Computed values

Formula & Symmetry & Theory & Result \\
\hline
tetragonal PSn & - & DFT-r2SCAN & phonon-limited resistivity along the most conductive direction at 300 K 6.07 uOhm cm \\
Au2Lu & I4/mmm, no. 139 & DFT-PBEsol & phonon-limited resistivity along the most conductive direction at 300 K 7.22 uOhm cm; resistivity anisotropy ρ_max/ρ_min 1.16; Ziman resistivity ρ_e-ph at T = 77 K 1.67 uOhm cm; temperature coefficient of resistivity (TCR) due to electron-phonon scattering at 300 K 0.34 % per K; Drude relaxation time at 300 K 22.9 fs; Drude plasma frequency ω_p from PBEsol 5.19 eV \\
HfZrAu & I4mm & DFT-PBEsol & phonon-limited resistivity along the most conductive direction at 300 K 26.71 uOhm cm; resistivity anisotropy ρ_max/ρ_min 1.11; Ziman resistivity ρ_e-ph at T = 77 K 6.31 uOhm cm; temperature coefficient of resistivity (TCR) due to electron-phonon scattering at 300 K 0.34 % per K; Drude relaxation time at 300 K 12.4 fs; Drude plasma frequency ω_p from PBEsol 3.71 eV \\
FLi2Pd & R-3m, no. 166 & DFT-PBEsol & phonon-limited resistivity along the most conductive direction at 300 K 3.98 uOhm cm; resistivity anisotropy ρ_max/ρ_min 46.17; Ziman resistivity ρ_e-ph at T = 77 K 0.89 uOhm cm; temperature coefficient of resistivity (TCR) due to electron-phonon scattering at 300 K 0.37 % per K; Drude relaxation time at 300 K 34.5 fs; Drude plasma frequency ω_p from PBEsol 4.90 eV \\
AuBa & Cmcm, no. 63 & DFT-PBEsol & phonon-limited resistivity along the most conductive direction at 300 K 15.84 uOhm cm; resistivity anisotropy ρ_max/ρ_min 2.19; Ziman resistivity ρ_e-ph at T = 77 K 5.17 uOhm cm; temperature coefficient of resistivity (TCR) due to electron-phonon scattering at 300 K 0.34 % per K; Drude relaxation time at 300 K 12.0 fs; Drude plasma frequency ω_p from PBEsol 4.26 eV \\
Al2Ga2Li & I4/mmm, no. 139 & DFT-PBEsol & phonon-limited resistivity along the most conductive direction at 300 K 8.61 uOhm cm; resistivity anisotropy ρ_max/ρ_min 3.78; Ziman resistivity ρ_e-ph at T = 77 K 1.83 uOhm cm; temperature coefficient of resistivity (TCR) due to electron-phonon scattering at 300 K 0.37 % per K; Drude relaxation time at 300 K 14.0 fs; Drude plasma frequency ω_p from PBEsol 5.54 eV \\
IrLi & P63/mmc, no. 194 & DFT-r2SCAN & phonon-limited resistivity along the most conductive direction at 300 K 7.12 uOhm cm; resistivity anisotropy ρ_max/ρ_min 359.97; Ziman resistivity ρ_e-ph at T = 77 K (r²SCAN) 1.86 uOhm cm; r2SCAN relative temperature coefficient of the electron-phonon resistivity, d(ln ρ)/dT, at 300 K 0.354 % per K; Drude relaxation time at 300 K (r2SCAN) 8.8 fs; plasma energy ħω_p (r2SCAN) 7.24 eV \\
LaAlSi2 & P-3m1 & DFT-PBEsol & phonon-limited resistivity along the most conductive direction at 300 K 18.61 uOhm cm; resistivity anisotropy ρ_max/ρ_min 6.86; Ziman resistivity ρ_e-ph at T = 77 K 3.10 uOhm cm; temperature coefficient of resistivity (TCR) due to electron-phonon scattering at 300 K 0.39 % per K; Drude relaxation time at 300 K 14.3 fs; Drude plasma frequency ω_p from PBEsol 3.63 eV \\